Calculated properties

TiO₂-II (#60), neutral titanium vacancy defect (VTi), 24-atom simulation cell by r2SCAN+rVV10 => total spin moment per cell 4 Bohr magnetons, largest atomic spin magnetic moment 0.716 Bohr magnetons